crystal, space group, system, method, remark, average Fermi velocity [×10⁵ m/s]
AgCdSb, F-43m, r2SCAN structure, LAK, "without dispersion, so weakly bound layers or chains may lie too far apart", 8.85
CaIr2Ge2, I4/mmm, r2SCAN structure, r2SCAN meta-GGA, -, 7.35
C15 LaNi2, No. 227, structure optimized with r2SCAN, HSE06 hybrid DFT, -, 5.83
IrSn2, No. 225, structure optimized with r2SCAN, r2SCAN meta-GGA, -, 8.80
antiperovskite CSnY3, -, structure optimized with r2SCAN, r2SCAN meta-GGA, -, 4.55
CGaY3, No. 221, structure optimized with r2SCAN, LAK, "its Fermi surface is small, so slight doping could change this greatly", 2.95
NbRhSi, No. 62, r2SCAN-optimized geometry with lattice parameters b < a < c, LAK, -, 3.22
PPd5Tl, No. 123, structure optimized with r2SCAN, r2SCAN+SOC, -, 6.96
H2Ta, No. 225, structure optimized with r2SCAN, LAK, -, 6.27
NiSn3Sr, No. 107, structure optimized with r2SCAN, HSE06 hybrid DFT, -, 8.48
Co2Si-type Pd2Sn, -, r2SCAN-optimized geometry with lattice parameters b < a < c, r2SCAN meta-GGA, -, 7.11
SrHgSn, P63mc, r2SCAN structure, GGA-PBEsol, -, 5.32
B13C2, No. 166, structure optimized with r2SCAN, HSE06 hybrid DFT, -, 4.37
Ag2BaSn2, No. 139, structure optimized with r2SCAN, r2SCAN+SOC, -, 8.81
CuPZr4, No. 124, structure optimized with r2SCAN, LAK, -, 3.45
potarite (HgPd), -, structure optimized with r2SCAN, LAK, -, 11.5